Calculated properties

Within r²SCAN, the Ga2 La1 Sr1(010) surface (P2₁/m, No. 11) (10.8 Å film) is found to have a mean distance to the nearest neighbour of 2.913 Å, a distance between the film's outermost nuclei of 8.969 Å and a shortest distance between two atoms of 2.611 Å.